Calculated properties

The Bi_Si defect in hafnium silicate in I4₁/amd was studied in G0W0 from r²SCAN + r²SCAN relaxation energies (remark: spin-orbit coupling matters here, and is left out; an unsure finite-size correction; may be too deep; the carriers may be the host's own; a charge may not be stable; the host's gap may be too narrow; not converged with the cell's size; not checked against measurements), where its (3−/4−) thermodynamic transition level above the valence band edge equals 7.20 eV and its (4−/5−) thermodynamic transition level above the valence band edge equals 7.12 eV.

wurtzite GaN with Ca on 8.33% of the cation sites and Si on 8.33% of the cation sites ((0001) film at -2% biaxial strain, one quasi-random Ga40Ca4Si4N48 cell, lowest unconstrained path found for polarization reversal in 48 formula units) was studied in r²SCAN+rVV10 (remark: not checked against measurements), where its energy barrier to polarisation reversal, ΔE_b equals 107.3 meV per formula unit.

A nearest-neighbor Ge_Al–Si_Al pair in alpha-aluminum oxide in R3̄c (energetically preferred configuration in each charge state) was studied in DD-r²SCAN (remark: not checked against measurements), where its relaxation volume at charge -2, Fermi level at the top of the valence band equals 23.3 Å3, its relaxation volume (charge state -2, electron reservoir at the CBM) equals 7.2 Å3, its change in formation energy per unit tensile biaxial strain in the (001) plane for charge state -2 with the Fermi level at the valence band maximum equals -874 meV/% and its formation energy strain slope, uniaxial tension ∥ [100], q = -2, E_F − E_VBM = 0 equals -308 meV/%.

Within hybrid DFT (HSE06), a nearest-neighbor O_C–O_C pair in diamond (carbon) (charge -1, spin 1/2, about Cs symmetry, nucleus: C with 3 C at 1.46 to 1.47 Å, 4.36 Å from the atom with the most spin) is found to have a ¹³C hyperfine A-tensor eigenvalue closest to zero of 13.0 MHz, an intermediate-magnitude principal value of the ¹³C hyperfine tensor of 13.0 MHz, a ¹³C hyperfine tensor eigenvalue with the largest absolute value of 31.7 MHz and a core-polarization correction to the ¹³C Fermi-contact hyperfine coupling of -7.08 MHz.

An O atom (in C7H12HfNO; bonded to H and Hf, and to Hf of the surface) of the adsorbed product of the step O-Hf(C5H5)(NMe2)2* + H2O → O-Hf(C5H5)(NMe2)(OH)* + HNMe2 (earlier: HfCp(NMe2)3 binds at O-H and loses NMe2 as HNMe2) on hydroxylated monoclinic HfO2(001), with 7.6 bridging OH per nm² (coverage 0.95 per nm²) was studied in PBEsol ΔSCF on r²SCAN+rVV10 geometries (remark: not checked against measurements; the product may have lower forms), where its O 1s CLS relative to O coordinated to 2 H in an isolated H₂O molecule equals -3.08 eV.

Within DD-r²SCAN, the Sb_Zn defect in zinc telluride (energetically preferred configuration in each charge state) (remark: not checked against measurements) is found to have a relaxation volume at charge +2, Fermi level at the top of the valence band of 31.3 Å3, a relaxation volume (charge state +2, electron reservoir at the CBM) of 65.1 Å3, a change in formation energy per unit tensile biaxial strain in the (001) plane for charge state +2 with the Fermi level at the valence band maximum of -91 meV/% and a formation energy strain slope, uniaxial tension ∥ [110], q = +2, E_F − E_VBM = 0 of -45 meV/%.

gaseous EtCpH (name: 1-ethylcyclopentadiene) was studied in binary-encounter-Bethe (BEB) theory on G0W0 levels//ωB97X-D3(BJ) (remark: not checked against measurements), where its 70 eV total electron ionisation (EI) cross-section equals 18.4 Å², its 100 eV total electron ionisation (EI) cross-section equals 17.7 Å², its 200 eV total electron ionisation (EI) cross-section equals 13.9 Å², its 500 eV total electron ionisation (EI) cross-section equals 8.07 Å² and its 1000 eV total electron ionisation (EI) cross-section equals 4.87 Å².

N on O's site next to Ta on Hf's site in HfZrO4 in Pc (polar orthorhombic phase, Hf and Zr in alternate (001) planes, charge +2, on the O site with 2 Hf at 2.04 to 2.13 Å and 1 Zr at 2.17 Å, atom: Ta with 6 O at 1.97 to 2.10 Å and 1 N at 2.13 Å, part of the defect) was studied in HSE06 ΔSCF on r²SCAN geometries (remark: such values missed their lab check, which had only other elements; the frozen core may make Ta's shifts 10 to 20% too large), where its Ta 4f core-level binding energy shift relative to substitutional Ta on the Hf site in charge state +1 equals -0.08 eV.

A Zn atom (bonded to 4 O; 2.56 Å from the defect) at interstitial H (charge +1; as a hydroxyl; nearest metals Zn at 2.3 Å, Zn at 2.6 Å, In at 2.7 Å, Ga at 2.7 Å and Zn at 2.7 Å) in a-InGaZnO₄ model prepared by cooling at 270 K/ps was studied in DFT (r2SCAN) (remark: not checked against measurements; a learned potential made the glass; without the cell's charged background, about 0.2 eV higher per unit of positive charge; with the core hole its sign may differ), where its initial-state zinc 1s core-electron binding energy minus its mean value in the film without defects equals 0.92 eV and its initial-state zinc 1s core-electron binding energy minus that of the same atom without the defect equals 0.29 eV.

Within r²SCAN+rVV10, the band of the O-H stretch of hydrogen-bonded OH bonded to Si (one mode per cell) at the reacting site before the step O-HfCl3* + tBuOH → O-HfCl2(OtBu)* + HCl (earlier: HfCl4 binds at O-H and loses Cl as HCl) on α-cristobalite SiO₂(101) surface with 4.9 single silanol groups per nm² (A_cell = 1.6 nm²) (remark: such values missed their lab check in r2SCAN+rVV10) is found to have a wave number (harmonic) of 3634 cm⁻¹ and a harmonic wavenumber with deuterium substituted for hydrogen of 2647 cm⁻¹.

Within hybrid DFT (HSE06), a nearest-neighbor Bi_Si–v_Si pair in silicon (charge +1, spin 1, about Cs symmetry, nucleus: Si with 4 Si at 2.36 to 2.37 Å, 3.83 Å from the atom with the most spin, mean of 2 alike) (remark: the ground state is unsure) is found to have a site spin magnetisation (Voronoi-cell integration) of 0.033 electrons, a net s-electron spin within the atom's projector augmented-wave sphere of 0.003 electrons, a site-projected net spin of p character (PAW sphere) of 0.012 electrons and a N_d↑ − N_d↓ in the atom's PAW sphere of 0.001 electrons.

Within DFT (r2SCAN), Si-site Co at the symmetric tilt grain boundary with (114) boundary plane and [11̄0] tilt axis in C11b WSi₂ (solute on the Si site 0.2 Å away from the interface plane, boundary area of 0.82 nm² per solute atom) (remark: not checked against measurements; may not be fully relaxed) is found to have a solute binding energy relative to a substitutional site in bulk WSi₂, negative if bound of -2.27 eV.

the gas-phase proton-transfer reaction Al(CH₃)₂I + HI → Al(CH₃)I₂ + CH₄ was studied in transition-state theory with Eckart tunneling on CCSD(T)//ωB97X-D3(BJ) (remark: the same calculation in ωB97M-V missed its lab check on rates; its basis overbinds saddles with such heavy atoms, so the barrier is probably too low), where its log₁₀[k_∞(100 °C)/(cm³ molec⁻¹ s⁻¹)] equals -16.1, its log₁₀[k_∞(200 °C)/(cm³ molec⁻¹ s⁻¹)] equals -15.5, its log₁₀[k_∞(300 °C)/(cm³ molec⁻¹ s⁻¹)] equals -15.1 and its log₁₀[k_∞(400 °C)/(cm³ molec⁻¹ s⁻¹)] equals -14.7.

Within LAK on r²SCAN geometries, an In atom (bonded to 5 O; 2.98 Å from the defect) at interstitial H (charge -1; as a hydroxyl; nearest metals In at 2.6 Å, In at 2.7 Å, In at 2.7 Å, In at 3.0 Å and In at 3.1 Å) in amorphous multicomponent oxide with In, Ga and Zn cations in a mole ratio of 4:1:1 (remark: such values missed their lab check, which had only other elements; a learned potential made the glass; it may ionize in a larger cell; metals trap two of the electrons, and in HSE06 such forms are almost never as stable as charge +1) is found to have a quadrupole coupling constant C_Q of ¹¹⁵In of -173 MHz.

An ordered alloy with molybdenum at a site fraction x = 1/16 on the tungsten sublattice of tungsten in Im3̄m (W₁₅Mo (Pm-3m), neutral cell) was studied in RPBE, where its average lattice constant a (per host unit cell) equals 3.194 Å.

Liᵢ diffusion in zirconium in P6₃/mmc was studied in optB86b-vdW on r²SCAN geometries (remark: not checked against measurements; activation energies built on it missed their lab check), where its migration energy along [001] equals 0.06 eV and its activation energy for migration in three dimensions equals 0.29 eV.

CoCl₂ on Co/Si-terminated CoSi(100) in the presence of preadsorbed silicon (13.7 × 10¹⁴ atoms/cm²) (lateral cell area: 1.17 nm²) was studied in rev-vdW-DF2 (remark: this method missed its lab check on clean surfaces; it may split as it lands), where its chemisorption or physisorption energy (negative if bound) equals -3.76 eV and its E_ads − E_ads(clean surface), positive if weaker equals 0.21 eV.

Within r²SCAN ΔSCF on r²SCAN+rVV10 geometries, a surface N atom (bonded to 3 Al, and to Si of the adsorbate; 0.2 Å above the adsorbate-free surface's top heavy atom) beside reacted SiMe3(NHSiMe3) (split into C5H16NSi2 (on Al and N) and CH3 (on Al)) on clean AlN(101̄0) (surface coverage 0.59 nm⁻²) (remark: its lab check passed, but had no case like this; other products may be lower) is found to have an E_B(N 1s) (adsorbate-free surface E_vac = 0, calibrated to one experimental line) of 401.99 eV, a nitrogen 1s core-electron binding energy shift (ΔCEBE) from the same level in the substrate of 0.88 eV, an initial-state contribution to the N 1s core-level shift relative to the substrate peak of 0.72 eV and a N 1s core-level shift from the substrate line (final-state part only) of 0.16 eV.

Within HSE06 on r²SCAN geometries, an In atom (bonded to 5 O; to 6 O without the defect; 2.34 Å from the defect) at an O vacancy holding one H (charge -1; as H on metal; the missing O was bonded to 2 In and 2 Zn; nearest metals Zn at 2.1 Å, In at 2.2 Å, In at 2.3 Å, Zn at 2.8 Å and Zn at 3.0 Å) in amorphous In-Zn oxide (In:Zn = 1:3) (remark: such values missed their lab check, which had only other elements; a learned potential made the glass; it may ionize in a larger cell; metals trap two of the electrons, and in HSE06 such forms are almost never as stable as charge +1) is found to have a quadrupole coupling constant C_Q of ¹¹⁵In of 271 MHz.

Within DFT (r2SCAN), a Zn atom (bonded to 4 O; to 5 O without the defect; 3.91 Å from the defect) at an O vacancy (charge +2; the missing O was bonded to 4 Zn; nearest metals Zn at 2.0 Å, Zn at 2.1 Å, Zn at 2.3 Å, Zn at 2.5 Å and Zn at 3.3 Å) in amorphous In-Zn oxide (In:Zn = 1:5) (remark: such values missed their lab check; a learned potential made the glass; includes a lasting rearrangement of the glass) is found to have a QCC C_Q for Zn-67 of 21.4 MHz and an asymmetry η_Q of the quadrupole coupling tensor of 0.83.

Random substitution of nickel by fluorine in nickel monoaluminide in Pm3̄m (24% of Ni sites, equivalent to 11.8 per 100 total lattice sites) was studied in LDA on PBEsol geometries (remark: the lattice partly rebuilt itself on relaxing), where its electronic density of states at the Fermi energy, N(E_F) equals 0.32 states/(eV atom).

The Sn_Mg defect in magnesium oxide (M_tot = 1 μ_B at q = +1, M_tot = 0 μ_B at q = 0) was studied in DFT (r2SCAN) (remark: one charge is never the lowest (negative U); such barriers missed their lab check, and real ones can be far lower), where its classical barrier to electron trapping by the defect in charge state +1, from configuration-coordinate curves equals 0.15 eV, its Marcus barrier for conduction-band electron capture by the +1 charge state equals 0.12 eV, its classical hole-capture energy barrier from the crossing of the configuration-coordinate curves, initial charge 0 equals 1.17 eV and its activation barrier for capture of a hole at charge 0, Marcus model equals 0.99 eV.

Within HSE06//r²SCAN+rVV10, the reaction OH(surface) + 1/2 Cl2(g) → Cl(surface) + 1/2 O2(g) + 1/2 H2(g) on Ge(100)-(2×1) with one OH and one H on each dimer, all OH on the same side of the dimer row, after replacing 3.1 OH per nm² by Cl (A = 1.28 nm² per surface cell) (remark: r2SCAN+rVV10 missed its lab check on metals) is found to have a mean ΔE_rxn from zero up to this coverage of 1.02 eV.

Within optB88-vdW//rev-vdW-DF2, the H-transfer step from adsorbed CHCHCCHO to the Rh(100) surface, CHCHCCHO* → CHCHCCO* + H* (remark: the same calculation in rev-vdW-DF2 missed its lab check) is found to have a barrier height from the adsorbed reactant to the transition state of 0.80 eV.

Within transition-state theory on RPBE, a single In adatom at a type-A step edge (square microfacet) of Co(0001) (remark: the same calculation in r2SCAN+rVV10 missed its lab check on barriers; only a scale, as the barrier is under 3 kT) is found to have a terrace hopping rate per path at 25 °C of 3.5e+11 s⁻¹, a terrace hopping rate per path at 100 °C of 3.8e+11 s⁻¹, a terrace hopping rate per path at 250 °C of 4.1e+11 s⁻¹ and a terrace hopping rate per path at 400 °C of 4.4e+11 s⁻¹.

A C atom (bonded to O and Cr; one of 5 alike) of intact adsorbed Cr(CO)6 on pristine (010) facet of Pnma NiSi (smallest lattice constant b) (surface coverage 0.89 nm⁻²) was studied in RPBE ΔSCF on r²SCAN+rVV10 geometries (remark: not checked against measurements; the thin slab distorts; the surface is metastable, as it has a lower form; at best metastable, as a reacted form is lower; a charge-transfer final state, so the main line may lie higher), where its C 1s CLS with the bare substrate's work function added, vs. gaseous Cr(CO)₆ (C site bonded to O and Cr) equals -2.78 eV.

Within DFT (r2SCAN), an In atom (bonded to 6 O; 3.92 Å from the defect) at an O vacancy holding one H (charge -1; as H on metal; the missing O was bonded to 1 In, 1 Ga and 2 Zn; nearest metals Zn at 1.8 Å, Zn at 1.9 Å, Ga at 2.1 Å, In at 2.4 Å and In at 3.4 Å) in amorphous multicomponent oxide with In, Ga and Zn cations in a mole ratio of 2:3:1 (remark: not checked against measurements; a learned potential made the glass; metals trap two of the electrons, and in HSE06 such forms are almost never as stable as charge +1; without the cell's charged background, about 0.2 eV higher per unit of positive charge; with the core hole its sign may differ) is found to have an initial-state indium 1s core-electron binding energy minus its mean value in the film without defects of -0.20 eV and an initial-state indium 1s core-electron binding energy minus that of the same atom without the defect of -0.13 eV.

Sr on Zn's site in wurtzite ZnO in P63mc (neutral, averaged over directions) was studied in PBEsol (partly with r²SCAN force constants) + T-matrix and Boltzmann transport (remark: the same calculation in r2SCAN missed its lab check), where its lattice thermal conductivity (LTC) with 1 × 10^17 defects/cm^3 at T = 300 K equals 46.3 W/m·K, its lattice thermal conductivity at 300 K for a defect concentration of 1 × 10¹⁸ cm⁻³ equals 45.8 W/m·K, its lattice thermal conductivity κ_l (300 K, 1e19 defects/cm³) equals 41.7 W/m·K, its lattice contribution to the thermal conductivity at 300 K with 1 × 10²⁰ defects per cm³ equals 29.4 W/m·K and its κ_ph (T = 300 K, n_def = 1 × 10²¹ cm⁻³) equals 13.4 W/m·K.

Within DFT (r2SCAN), a Zn atom (bonded to 4 O; 3.15 Å from the defect) at interstitial H (charge -1; as H on metal; nearest metals In at 1.8 Å, Zn at 2.6 Å, In at 3.1 Å, Zn at 3.1 Å and Zn at 3.1 Å) in amorphous indium zinc oxide with an atomic In:Zn ratio of 1:1 (remark: such values missed their lab check; a learned potential made the glass; usually not the lowest form at this charge) is found to have a QCC C_Q for Zn-67 of 22.0 MHz and an asymmetry η_Q of the quadrupole coupling tensor of 0.53.

An O atom (bonded to 2 In and 1 Ga; 3.34 Å from the defect) at interstitial H (charge -1; as a hydroxyl; nearest metals Ga at 2.5 Å, Ga at 2.6 Å, In at 2.6 Å, Ga at 2.8 Å and In at 2.8 Å) in amorphous indium gallium oxide with an atomic In:Ga ratio of 1:2 was studied in DFT (r2SCAN) (remark: not checked against measurements; a learned potential made the glass; metals trap two of the electrons, and in HSE06 such forms are almost never as stable as charge +1; includes a lasting rearrangement of the glass; without the cell's charged background, about 0.2 eV higher per unit of positive charge; with the core hole its sign may differ), where its initial-state oxygen 1s core-electron binding energy minus its mean value in the film without defects equals 0.08 eV and its initial-state oxygen 1s core-electron binding energy minus that of the same atom without the defect equals -0.16 eV.

Au migration by the vacancy mechanism in Ru2Al3 in I4/mmm (starting from Au on Al's site and a vacancy of Al, whose lowest pair has Au moved to Ru's site) was studied in DFT (r2SCAN), where its Bader charge on Au at the saddle point equals -1.72 e, its magnetic moment of Au at the transition state equals 0 μB, its V_rel (saddle point) equals -1.7 Å3, its shortest Au–Al separation in the transition-state geometry equals 2.48 Å and its shortest Au–Ru separation in the transition-state geometry equals 2.69 Å.

Within r²SCAN ΔSCF, F on O's site next to Si on Zr's site in monoclinic ZrO2 in P21/c (charge -1, on the O site with 4 Zr at 2.15 to 2.27 Å, atom: Zr with 6 O at 2.01 to 2.22 Å and 1 F at 2.21 Å, 2.2 Å from the defect) (remark: such values missed their lab check, which had only other elements) is found to have an initial-state term of ΔE_B(Zr 3d) (defective minus perfect crystal) of -0.13 eV.